Calculated properties

When the nearest metal to an H on metal at interstitial H (charge -1) in a-InGaZnO4 at a low density of 5.53 g/cm³ is calculated with r2SCAN ΔSCF (remark: not checked against measurements; a learned potential made the glass; without the cell's charged background, about 0.2 eV higher per unit of positive charge; some sites include a lasting rearrangement of the glass; most sites probably have a lower form), the avg. ΔBE(In 3d) (9 In sites, vs. mean In BE of the defect-free film) is -0.22 eV, the ΔE_B(In 3d) relative to the In average in the defect-free film (minimum of 9 In sites) is -0.68 eV, the maximum ΔE_B(In 3d) over 9 In-occupied sites, referenced to the mean for In in the defect-free film is 0.03 eV, the In 3d core-level binding energy shift relative to the In average in the defect-free film, averaged over the 5 sites bonded to 4 O and 1 H is -0.20 eV, the In 3d core-level binding energy shift relative to the In average in the defect-free film, averaged over the 4 sites bonded to 5 O and 1 H is -0.24 eV and the avg. ΔBE(Zn 2p) (15 Zn sites, vs. mean Zn BE of the defect-free film) is -0.06 eV.